Within derived from AMSET without the carriers' screening of phonons (r²SCAN's bands fitted to HSE06's, with spin-orbit coupling), and from the phonons' Boltzmann equation (r²SCAN), In6TeO12 [R-3] (temperature: 300) is found to have a peak figure of merit with electrons at 900 K for the lattice scaled from 300 K of 0.11.

RbBaYWO6 [P4/nmm] was studied in derived from AMSET without the carriers' screening of phonons (r²SCAN's bands fitted to HSE06's, with spin-orbit coupling), and from the phonons' Boltzmann equation (r²SCAN), where its peak figure of merit with electrons at 900 K for the lattice scaled from 300 K equals 0.3.

ordered Mg0.125Cd0.875Te2 [P-4] was studied in derived from AMSET without the carriers' screening of phonons (r²SCAN's bands fitted to HSE06's, with spin-orbit coupling), and from the phonons' Boltzmann equation (r²SCAN+rVV10), where its peak figure of merit with electrons at 900 K for the lattice scaled from 300 K equals 1.95.

SiTe2 [P2_1/c] (temperature: 300) was studied in derived from AMSET without the carriers' screening of phonons (r²SCAN's bands fitted to HSE06's, with spin-orbit coupling), and from the phonons' Boltzmann equation (r²SCAN+rVV10), where its peak figure of merit with electrons at 900 K for the lattice scaled from 300 K equals 1.54.